When Tm on a SiGe (100) substrate is calculated with r²SCAN with HSE06 band edges (remark: 4f levels left out), the barrier height ΦBn is 0.264 eV and the barrier height ΦBp is 0.770 eV. We ran r²SCAN+rVV10 with HSE06 band edges on TiC (100) on a LaOS (201) substrate (remark: this method failed a lab check: a barrier's change between two metals on one substrate) and found that its barrier height ΦBn is 2.28 eV and its barrier height ΦBp is 0.230 eV. We ran r²SCAN+rVV10 with HSE06 band edges on Fm-3m Pt(110) on I4mm BaSrTi2O6(100) [perovskite (110)], fit 2 (remark: this method failed a lab check: a barrier's change between two metals on one substrate) and found that its barrier height ΦBn is 0.615 eV and its barrier height ΦBp is 2.69 eV. When Ag(111) on K-ended KMgF3(001) (cubic perovskite structure) is calculated with r²SCAN+rVV10 with HSE06 band edges, the barrier height ΦBn is 5.33 eV. We ran r²SCAN+rVV10 with HSE06 band edges on P63/mmc Zn(0001) on I41/amd ThSiO4(100) (remark: this method failed a lab check: a barrier's change between two metals on one substrate) and found that its barrier height ΦBn is 2.31 eV and its barrier height ΦBp is 4.50 eV. We ran r²SCAN+rVV10 with HSE06 band edges on CuAl2 (110) on a BiS2 (10-1) substrate (remark: this method failed a lab check: a barrier's change between two metals on one substrate) and found that its barrier height ΦBn is 0.345 eV and its barrier height ΦBp is 1.08 eV. We ran r²SCAN+rVV10 with HSE06 band edges on TaN (10-11) (P-6m2) on a ZrMo2O8 (001) substrate (remark: this method failed a lab check: a barrier's change between two metals on one substrate) and found that its barrier height ΦBn is 0.416 eV and its barrier height ΦBp is 3.91 eV. We ran r²SCAN+rVV10 with HSE06 band edges on ZrRh3 (110) on an InAs (110) substrate, fit 2 (remark: this method failed a lab check: a barrier's change between two metals on one substrate) and found that its barrier height ΦBn is -0.300 eV and its barrier height ΦBp is 0.591 eV. We ran r²SCAN+rVV10 with HSE06 band edges on Fm-3m Co2MnGe(111) on P63/mmc Sc2O2S(0001) (remark: this method failed a lab check: a barrier's change between two metals on one substrate) and found that its barrier height ΦBn is 0.907 eV and its barrier height ΦBp is 2.34 eV. When Cu6Sn5 (100) on a cubic SrZrO3 (110) substrate is calculated with r²SCAN+rVV10 with HSE06 band edges (remark: this method failed a lab check: a barrier's change between two metals on one substrate), the barrier height ΦBn is 1.39 eV and the barrier height ΦBp is 3.46 eV. When PtSn2 (110) on a LaScO3 (001) substrate, fit 2 is calculated with r²SCAN+rVV10 with HSE06 band edges (remark: this method failed a lab check: a barrier's change between two metals on one substrate), the barrier height ΦBn is 2.34 eV and the barrier height ΦBp is 3.50 eV. We ran r²SCAN+rVV10 with HSE06 band edges on AuZn (100) on a Ba2ZnBi2 (010) substrate (remark: this method failed a lab check: a barrier's change between two metals on one substrate) and found that its barrier height ΦBn is 0.131 eV and its barrier height ΦBp is -0.0993 eV. We ran r²SCAN+rVV10 with HSE06 band edges on Ni (001) bonded to ZrO2 (111) (baddeleyite type) and found that its barrier height ΦBn is 1.65 eV. In experiments on Ni on ZrO2, the Schottky barrier for electrons is 3.2 eV (ALD film on (100) Si, internal photoemission). We ran r²SCAN+rVV10 with HSE06 band edges on AuSn (10-11) on a tetragonal HfO2 (101) substrate (remark: this method failed a lab check: a barrier's change between two metals on one substrate) and found that its barrier height ΦBn is 2.32 eV and its barrier height ΦBp is 3.99 eV. We ran r²SCAN+rVV10 with HSE06 band edges on Cu (111) on a Si (110) substrate, fit 4 (remark: this method failed a lab check: a barrier's change between two metals on one substrate) and found that its barrier height ΦBn is 0.641 eV and its barrier height ΦBp is 0.475 eV. As measured, Cu on Si has a Schottky barrier for electrons of 0.71 eV and a Schottky barrier for holes of 0.46 eV (p-type). We ran r²SCAN+rVV10 with HSE06 band edges on K (100) on a SmSF (001) substrate (remark: this method failed a lab check: a barrier's change between two metals on one substrate; 4f levels left out) and found that its barrier height ΦBn is -0.543 eV and its barrier height ΦBp is 2.58 eV. We ran r²SCAN+rVV10 with HSE06 band edges on P6/mmm NbAu2(10-11) on Fm-3m CaO(100) (remark: this method failed a lab check: a barrier's change between two metals on one substrate) and found that its barrier height ΦBn is 2.09 eV and its barrier height ΦBp is 3.23 eV. We ran r²SCAN+rVV10 with HSE06 band edges on Ta (100) on an AgGaS2 (110) substrate (remark: this method failed a lab check: a barrier's change between two metals on one substrate) and found that its barrier height ΦBn is 0.646 eV and its barrier height ΦBp is 1.63 eV. When Ti on a ZnTe (001) substrate is calculated with r²SCAN with HSE06 band edges (remark: this method failed a lab check: a barrier's change between two contacts on one III–V crystal; this method failed a lab check: a barrier's change between two nitrides or other such compounds on Si or Ge), the barrier height ΦBn is 1.13 eV and the barrier height ΦBp is 0.828 eV. When NdCd (110) on an InGa3N4 (010) [wurtzite (11-20)] substrate is calculated with r²SCAN+rVV10 with HSE06 band edges (remark: this method failed a lab check: a barrier's change between two metals on one substrate; 4f levels left out), the barrier height ΦBn is 0.231 eV and the barrier height ΦBp is 1.96 eV. When YGa2 (10-11) on a BAs (110) substrate is calculated with r²SCAN+rVV10 with HSE06 band edges (remark: this method failed a lab check: a barrier's change between two metals on one substrate), the barrier height ΦBn is 1.44 eV and the barrier height ΦBp is 0.315 eV. We ran r²SCAN+rVV10 with HSE06 band edges on Fm-3m Pt(111) on Pnma SrCaSn(100), fit 2 (remark: this method failed a lab check: a barrier's change between two metals on one substrate) and found that its barrier height ΦBn is 0.344 eV and its barrier height ΦBp is 0.275 eV. When 1L HfS2 in contact with Cd (0001) is calculated with r²SCAN+rVV10 with HSE06 band edges (remark: this method failed a lab check: a barrier's change between two contacts, against spectra), the barrier height ΦBn is 0.234 eV and the barrier height ΦBp is 1.82 eV. We ran r²SCAN+rVV10 with HSE06 band edges on Rh (001) bonded to Al2O3 (0001) (corundum type) and found that its barrier height ΦBn is 5.48 eV. When Cmcm Nb2B3(010) on P63/mmc InGaO3(10-10) is calculated with r²SCAN+rVV10 with HSE06 band edges (remark: this method failed a lab check: a barrier's change between two metals on one substrate), the barrier height ΦBn is 0.182 eV and the barrier height ΦBp is 3.12 eV. We ran r²SCAN+rVV10 with HSE06 band edges on V2GaC (10-10) on a ZnTe (110) substrate (remark: this method failed a lab check: a barrier's change between two metals on one substrate) and found that its barrier height ΦBn is 0.904 eV and its barrier height ΦBp is 1.13 eV. When Ti(0001) on Sc2O3(110) (bixbyite structure) is calculated with r²SCAN+rVV10 with HSE06 band edges, the barrier height ΦBn is 1.10 eV. We ran r²SCAN with hybrid band edges on Sc0.8Ti0.2O1.6 on 4H-SiC (remark: a learned potential made the glass; this method failed a lab check: barrier for electrons) and found that its CBO (Sc0.8Ti0.2O1.6 relative to 4H-SiC) is 0.250 eV. We ran r²SCAN+rVV10 with HSE06 band edges on Fd-3m SrPd2(110) on P-4m2 InGaP2(112) [zincblende (110)] (remark: this method failed a lab check: a barrier's change between two metals on one substrate) and found that its barrier height ΦBn is 1.04 eV and its barrier height ΦBp is 0.740 eV. We ran r²SCAN+rVV10 with HSE06 band edges on NbGa3 (001) on a Be2C (111) substrate (remark: this method failed a lab check: a barrier's change between two metals on one substrate) and found that its barrier height ΦBn is 1.17 eV and its barrier height ΦBp is 0.734 eV. When NbSe3 (001) on an Ag2O (100) substrate is calculated with r²SCAN+rVV10 with HSE06 band edges (remark: this method failed a lab check: a barrier's change between two metals on one substrate), the barrier height ΦBn is 0.219 eV and the barrier height ΦBp is 0.812 eV. When MgAu (110) on an InF3 (01-12) substrate, fit 2 is calculated with r²SCAN+rVV10 with HSE06 band edges (remark: this method failed a lab check: a barrier's change between two metals on one substrate), the barrier height ΦBn is 0.126 eV and the barrier height ΦBp is 6.31 eV.